Task: estimate the optB88-vdW result for RuTiSr$_{2}$O$_{6}$ [P4/mmm].
Answer: density of electronic states g(E) within roughly 0.2 eV on either side of the Fermi level 0.389 states/eV per atom

Task: estimate the DFT (PBEsol) result for Ni$_{2}$PtPd [P2/m] (on the lattice of CoPtNi2).
Answer: density of electronic states g(E) within roughly 0.2 eV on either side of the Fermi level 1.449 states/eV per atom, mean Fermi speed 2.768 10⁵ m/s, spin polarization ratio near the Fermi energy -61.40 % and maximum atom-resolved spin moment 0.757 Bohr magnetons

Q: What does DFT (PBE) give for a two-dimensional crystal of ReMoS$_{2}$Se$_{2}$?
A: The density of electronic states g(E) within roughly 0.2 eV on either side of the Fermi level is 0.515 states/eV per atom.

Q: What does DFT-LDA give for Pb$_{2}$Pd [I4/mcm] (+1% biaxial strain in the (001) plane)?
A: The density of electronic states g(E) within roughly 0.2 eV on either side of the Fermi level is 0.502 states/eV per atom.

Task: estimate the DFT (PBE) result for B27 TiSi (+2.4% biaxial strain in the (100) plane, other dimensions held).
Answer: density of electronic states g(E) within roughly 0.2 eV on either side of the Fermi level 0.337 states/eV per atom, energy relative to the unstrained structure 16.48 meV/atom and mean in-plane stress σ$_{∥}$ (positive = tensile) 7.761 GPa

Task: estimate the AM05 result for MoCo2B4 [Immm] (+1.5% biaxial strain in the (010) plane).
Answer: density of electronic states g(E) within roughly 0.2 eV on either side of the Fermi level 0.267 states/eV per atom, energy relative to the unstrained structure 6.987 meV/atom and mean in-plane stress σ$_{∥}$ (positive = tensile) 9.288 GPa

Q: What does revTPSS give for InAlSb2 [Pmm2]?
A: The density of electronic states g(E) within roughly 0.2 eV on either side of the Fermi level is 0.422 states/eV per atom and the mean Fermi speed is 9.587 10⁵ m/s.

Q: What does DFT (PBEsol) give for TaGaCGe [P3m1] (at 1.5 GPa)?
A: The density of electronic states g(E) within roughly 0.2 eV on either side of the Fermi level is 0.373 states/eV per atom.